DFT results

compound, space group, case, functional, remark, result
AlCu, "R-3m, rhombohedral", "(10-10) face, 7.1 Å film", WC, doubtful: it includes the strain energy of another functional's geometry, surface energy γ 1.08 J m-2
ordered ZnSe0.2Te0.8, "R3m, rhombohedral", -, SevenNet-0 (machine-learned potential), -, mean atomic volume 28.4 A^3/atom